DFT results

Crystal; Space group; Method; Remark; Result
YCr(BO3)2; R-3; HSE06 hybrid DFT; the magnetic order is undecided; "largest atomic magnetic moment 2.49 μB; μ_0M 0.00 T; energy by which FM order is favored over the best competing order 0.0 meV per magnetic atom"
PdMgCe; P-62m, hexagonal; r2SCAN+rVV10; the magnetic order is undecided; "largest atomic magnetic moment 1.02 μB; μ_0M 0.21 T; absolute spin polarisation at the Fermi level 26 %; energy by which FM order is favored over the best competing order 2 meV per magnetic atom"
MnMgN2; R-3m, rhombohedral; r2SCAN+rVV10; -; "largest atomic magnetic moment 2.55 μB; μ_0M 0.00 T; energy by which FM order is favored over the best competing order -42 meV per magnetic atom"
GaCo4Mn3; I4/mmm, tetragonal; r2SCAN meta-GGA; -; "largest atomic magnetic moment 3.12 μB; μ_0M 1.55 T; absolute spin polarisation at the Fermi level 72 %; energy by which FM order is favored over the best competing order 25 meV per magnetic atom"